First-principles data

When Y5Rh4In [P4/mmm] is calculated with r2SCAN, the atomic volume is 21.3 Å3/atom.
We ran r2SCAN+rVV10 on CeGdO2I2 [P4mm] and found that its atomic volume is 24.9 Å3/atom.
When La₂Pd₈As [Amm2] is calculated with r2SCAN, the atomic volume is 18.9 Å3/atom.
We ran r2SCAN on Pd₃Pt₄In₂ [C2/m] and found that its atomic volume is 16.0 Å3/atom.